DFT results

Crystal, Space group, Functional, Result
monoclinic Co2V2O7, P21/c, "r2SCAN with the gap of HSE06, with independent particles", Im(ñ) of the film at 193 nm 1.20; real part of the film's complex refractive index at 193 nm 2.44
cubic In5Se8, F-43m, "r2SCAN+rVV10, with independent particles", Im(ñ) of the film at 193 nm 2.07; real part of the film's complex refractive index at 193 nm 1.91
BaMnTeO6, P312, "r2SCAN+U with the gap of HSE06, with independent particles", Im(ñ) of the film at 193 nm 0.88; real part of the film's complex refractive index at 193 nm 2.23
orthorhombic Ca7Ga3N2, Cmmm, "r2SCAN, with independent particles", Im(ñ) of the film at 193 nm 1.34; real part of the film's complex refractive index at 193 nm 0.85; thickness needed to block 193 nm light to OD 3 85 nm
KNaMg2Si4O10F2, C2/m, "r2SCAN with the gap of HSE06, with independent particles", Im(ñ) of the film at 193 nm 0.00; real part of the film's complex refractive index at 193 nm 1.63
FeVO4·H2O, P-1, "r2SCAN+U with the gap of HSE06, with independent particles", Im(ñ) of the film at 193 nm 0.96; real part of the film's complex refractive index at 193 nm 2.04
wurtzite GaN, P63mc, "r2SCAN with the gap of HSE06, with independent particles", Im(ñ) of the film at 193 nm 0.39; real part of the film's complex refractive index at 193 nm 2.83
monoclinic Y6As5, C2/m, "r2SCAN, with independent particles", Im(ñ) of the film at 193 nm 1.98; real part of the film's complex refractive index at 193 nm 1.73
Ni3Sn-type LaAl3, P63/mmc, "r2SCAN, with independent particles", Im(ñ) of the film at 193 nm 2.49; real part of the film's complex refractive index at 193 nm 0.67; thickness needed to block 193 nm light to OD 3 46 nm
triclinic BaV13O18, P-1, "r2SCAN+U with the gap of HSE06, with independent particles", Im(ñ) of the film at 193 nm 0.41; real part of the film's complex refractive index at 193 nm 2.31
cubic In3GaAs4, P-43m, "r2SCAN, with independent particles", Im(ñ) of the film at 193 nm 2.68; real part of the film's complex refractive index at 193 nm 1.20
cubic IrIn, Pm-3m, "r2SCAN, with independent particles", Im(ñ) of the film at 193 nm 2.21; real part of the film's complex refractive index at 193 nm 2.46; thickness needed to block 193 nm light to OD 3 46 nm